First-principles data

Formula, Symmetry, Method, Remark, Conduction-band effective mass [m0]
AsKLi₂S₄, I-42m, LDA, -, 0.50
InS₃Sb, Cmc2₁, HSE06+D3(BJ), -, 0.30
F₆HHfTl, P1, GGA-PBEsol, doubtful, 0.76
Sn2Zn3Te5, I-4m2, r2SCAN+D3(BJ), -, 0.40
BaO₃Sr₂, Immm, MS1, -, 0.63
RhScZn₄, F-43m, GGA-PBEsol, -, 1.74
GeHfO₄, Cmmm, GGA-PBEsol, -, 0.33
AsBa₂Cs₂Sb, P4mm, TM, -, 0.29
ZnBi2ZrO6, R3, GGA-PBEsol, -, 0.72
Cs4Na2Li2TeSe3, Fmm2, GGA-PBEsol, -, 0.24
magnesium hafnate (MgHfO₃), R-3, r²SCAN, -, 2.13
CdMgS₂Se₂Zn₂, C2, BLYP, -, 0.14
Hg₂Pb₃Se₅, R3m, r2SCAN+rVV10, -, 0.16
FrLuO₂, P6₃/mmc, HSE06, -, 0.38
Y4N2BrCl5, Cm, r²SCAN, -, 1.45
NaZnTeH, R-3m, TASK, -, 0.34
PbSe₃SrTeZn₂, Pm, r2SCAN+rVV10, -, 0.28
CaI₆RbSb, P312, SCAN, -, 1.15
GdLiO₂, R-3m, GGA-PBEsol, -, 0.44
HgNa₂Te₂, I4/mmm, r²SCAN, -, 0.28
AgH₆RhTl₂, P-3m1, r²SCAN, -, 0.49
AgAuCs₆O₂, P-6m2, EV93, -, 0.60
BaCdCl₆Sr, Imm2, GGA-PBEsol, -, 0.66
CdNaP, P6₃/mmc, GGA-PBEsol, -, 0.04